DFT results

Task: estimate the r²SCAN+rVV10 result for triclinic KAg2OsCl8 in P-1, triclinic.
Answer: hole effective mass at 6° from [110] 2.0 mₑ, hole effective mass at 6° from the normal to the ab plane 3.7 mₑ and hole effective mass at 9° from [1−10] 42 mₑ

Task: estimate the DFT (r2SCAN) result for Pd2IrS2 in Ibam.
Answer: interband ε_2 averaged over 800–2500 nm 24

Task: estimate the r²SCAN+rVV10 result for CsRb2AuO in P4/mmm.
Answer: interband ε_2 at 0.5 eV 1.5, interband ε_2 at 0.75 eV 1.2, interband ε_2 at 1 eV 0.97, interband ε_2 at 1.25 eV 0.76, interband ε_2 at 1.5 eV 0.53 and interband ε_2 at 2 eV 0.42

Task: estimate the r²SCAN+rVV10 result for monoclinic Cs3OF in P21/m, monoclinic.
Answer: effective mass of electrons 0.49 mₑ